First-principles data

| formula | space group | case | method | remark | result |
|---|---|---|---|---|---|
| CaGe₂O₅ | P-1, #2 | selenium substituting for oxygen (site 3 of 5), 5% Se doping | HISS | - | computed max. energy gap near E_F 4.682 eV; computed occupied-unoccupied gap 4.682 eV |
| SrAg2Zn | R3m | (11-20) surface, 4.5 Å film | r2SCAN | - | average distance from each atom to its closest neighbor 2.790 Å; height difference between the highest and lowest nuclei in the film 2.403 Å; shortest interatomic distance 2.618 Å |
| NbMnRuIr | F-43m | (110) surface, 6.5 Å film | r2SCAN | - | computed bandgap energy 0.00 eV |
| Au2CuSn4 | C2/m | - | HSE12s | - | computed bandgap energy 0.00 eV |
| Ga₂IrV₄Zr | I4/mmm, #139 | - | HSE06 | doubtful: it includes the strain energy of another functional's geometry | mixing enthalpy with respect to I4/mmm Zr₅IrGa₂ and I4/mmm V₅IrGa₂ 139.0 meV atom⁻¹ |
| MoTiW₂Te₈ | Pmm2, #25 | bismuth substituting for titanium, on 1 of 4 sublattice sites | r2SCAN | doubtful: it includes the strain energy of another functional's geometry | ΔE_sub 3.53 eV |
| Ga₂In₂P₃As | Amm2, #38 | titanium substituting for indium, on 1 of 8 sublattice sites | HSE06 | - | computed occupied-unoccupied gap 1.495 eV; net spin magnetic moment per cell 1 μB; maximum atom-resolved spin moment 0.838 μB |
| (100)-oriented ZnAgAsO₄ surface | I-4, #82 | 12.4 Å slab | r2SCAN | - | surface energy per unit area 0.69 J/m² |
| Bi₄Sn₂In₅ | P2/m, #10 | neutral bismuth on the indium site (site 2 of 3), 33-atom supercell, referenced to the pure elements | PBEsol | - | E_f 0.11 eV |
| Ti₃Hf₂Ge₄ | P2₁/c, #14 | - | r2SCAN+SOC | doubtful: it includes the strain energy of another functional's geometry | formation energy from the elements -0.82 eV per atom |
| 2H-MoSe2 | P63/mmc | Y substituting for Mo, 1 in 8 | HSE06+D3(BJ) | - | computed occupied-unoccupied gap 0.108 eV; net spin magnetic moment per cell 3 μB; maximum atom-resolved spin moment 0.700 μB |
| CuTi₁₀Sb₅ | C2, #5 | neutral vacancy on the titanium sublattice (15-fold site), 32-atom supercell, referenced to the pure elements | LDA | doubtful: it includes the strain energy of another functional's geometry | E_f 1.99 eV |
| Sn2OF5 | C2/m | Br substituting for O, 1 in 4 | SOGGA | doubtful: it includes the strain energy of another functional's geometry | ΔE_sub 3.83 eV |
| PdLi₂Br₆ | P-31m, #162 | 2D sheet, 2L | vdW-DF2 | - | ionization potential 7.33 eV |
| AlGa₂NAs₂ | Cm, #8 | - | r2SCAN+D4 | - | DOS near E_F (about ±0.4 eV) 0.026 states/eV per atom |
| MoYN₃ | Ama2, #40 | - | r2SCAN | - | cell volume per atom 14.6 Å³/atom |
| delafossite copper(I) gallium oxide | R-3m, #166 | molybdenum substituting for copper, 25% Mo doping | LDA | doubtful: the moment doesn't fit the electron count, so bands are partly filled on this k-mesh | net spin magnetic moment per cell 4.595 μB; maximum atom-resolved spin moment 2.933 μB |
| Pb₂SeTe | Pmm2, #25 | bismuth substituting for selenium, on 1 of 8 sublattice sites | r2SCAN | - | a-axis lattice constant 4.507 Å; lattice constant b 6.387 Å; c lattice constant 4.579 Å; mean distance between the dopant and its 6 nearest neighbours 3.286 Å; atomic volume change ΔΩ/Ω_0 0.569 % |
| Ag₇Pd₂ | P-31m, #162 | - | MS1 | doubtful: it includes the strain energy of another functional's geometry | formation energy from the elements -0.03 eV per atom |
| Ga₅PtRh₄ | P4/mmm, #123 | - | PET-OMat-S (machine-learned potential) | - | cell volume per atom 14.3 Å³/atom |
| Sr2Pt3AuSi4 | P-4m2 | Hg substituting for Au, 1 in 4 | vdW-DF-cx | - | DOS near E_F (about ±0.4 eV) 0.412 states/eV per atom |
| (100)-oriented MgCs₂Cl₄ surface | I4/mmm, #139 | 10.1 Å slab | HSE06 | - | conduction band minimum below the vacuum level 1.15 eV |
| SnTe₂ (tin ditelluride) | P-3m1, #164 | (0001) face, 22.8 Å slab | HISS | doubtful: it includes the strain energy of another functional's geometry | surface energy per unit area 0.01 J/m² |
| (110)-oriented CoIr₄Ru₄ surface | I4/mmm, #139 | 11.3 Å slab | r2SCAN | doubtful: it includes the strain energy of another functional's geometry | surface energy per unit area 3.38 J/m² |
| (110)-oriented Al₄GaN₅ surface | I4/m, #87 | 9.1 Å slab | r2SCAN | - | ionization potential 5.04 eV |
| ReO3-type tungstia | - | rhenium substituting for tungsten, on 1 of 8 sublattice sites | r2SCAN+rVV10 | doubtful | net spin magnetic moment per cell 0.333 μB; maximum atom-resolved spin moment 0.062 μB |
| Zr2Pt2GaBi | I-42d | - | r2SCAN | - | cell volume per atom 21.3 Å³/atom |
| SnSiN₂ | Ima2, #46 | - | PBEsol | - | effective mass of electrons 0.31 m₀ |
| Zn₂Ni₃La | - | (110) slab, thickness ≈ 12 Å, indices referred to the ordered cell, Pt substituted for the outermost Ni | MS-B86bl | - | DOS near E_F (about ±0.2 eV) 0.620 states/eV per atom |
| ZnPt₅Ti₄ | P4/mmm, #123 | - | r2SCAN | - | a-axis lattice constant 2.815 Å; c lattice constant 18.97 Å; crystal density 13.61 g/cm³; average distance from each atom to its closest neighbor 2.741 Å; shortest interatomic distance 2.693 Å |
| (100)-oriented Sn₂Zn₂Sr₃ surface | Immm, #71 | 11.4 Å slab | PBEsol | - | DOS near E_F (about ±0.2 eV) 0.689 states/eV per atom |
| Sc₂C (discandium carbide) | P-3m1, #164 | (11-20) face, 8.2 Å slab | HSEsol | - | computed bandgap energy 0.00 eV |